DFT results

DFT (PBE) run on aluminum arsenide (AlAs), (110) facet, 6.1 Å slab finished: ionization potential = 5.4 eV [experiment: AlAs (F-43m): ionisation energy 6 eV]
PBE+D3(BJ) run on strontium zirconium telluride (SrZrTe6) [Amm2], 2D sheet, 1 layer thick (remark: doubtful) finished: work function = 4.3 eV
DFT (PBE) run on Au2CuSn3 intermetallic [P-31m], Ga substituting for Au (Ga_Au) (site 1 of 3), 12.5% Ga-doped finished: lattice constant a = 7.578 Å, lattice constant c = 5.411 Å, mean distance from the doped site to its 8 nearest neighbours = 2.832 Å, change in volume per atom = 0.535 %
r2SCAN meta-GGA run on Zr2Ag intermetallic [I4/mmm], (001) facet, 17.9 Å slab finished: density of states within about 0.2 eV of the Fermi level = 0.934 states/eV per atom
DFT (PBEsol) run on InGaBi2 [P-4m2], (001) surface, 9.6 Å film finished: work function = 4.4 eV
PET-OMAD-S (machine-learned potential) run on ordered InAs0.25Sb0.75 [Amm2] finished: formation energy = -0.1 eV per atom
HSE06 hybrid DFT run on tin zinc oxide (Sn2ZnO3), neutral vacancy on the O sublattice (V_O) (next to 1 Sn and 3 Zn) in a sheet, 36-atom supercell (remark: doubtful) finished: ionization potential = 5.2 eV
PET-OMat-S (machine-learned potential) run on indium gallium aluminum nitride (In3GaAl2N6) [P3m1], neutral Al antisite on the In site (Al_In) (site 2 of 3), 36-atom simulation cell, with respect to the elemental phases finished: formation energy = -3.2 eV
DFT (PBEsol) run on zinc oxide (ZnO), (10-10) facet, 5.6 Å slab finished: surface energy = 0.9 J/m²
optB88-vdW run on ordered W0.5Mo0.5S2 [Pm], 2D sheet, 2-layer-thick film finished: calculated smallest direct gap = 1.640 eV [experiment: bulk W0.5Mo0.5S2 (alloy, P63/mmc): smallest direct gap 1.86 eV (300 K, A exciton transition energy, exciton binding not added)]
MACE-MPA-0 (machine-learned potential) run on Na12O4BrClI2 [I4/mmm] finished: bulk modulus = 31 GPa
DFT (PBE) run on Fe2GeSi [P21], (100) surface, 4.6 Å film finished: surface energy = 1.5 J/m²
PBE+D3(BJ) run on TaW2MoSe8 [P3m1] finished: density of states within about 0.4 eV of the Fermi level = 0.200 states/eV per atom
HSE03 run on ThCl4 [I41/amd], (110) surface, 9.0 Å film finished: calculated band gap = 5.1 eV
DFT (PBE) run on AlWRu intermetallic [P3m1] finished: density of states within about 0.4 eV of the Fermi level = 0.705 states/eV per atom
r2SCAN meta-GGA run on ordered Sc0.25In0.5Al0.25N(010) surface [Cm], 5.1 Å slab finished: ionization potential = 4.9 eV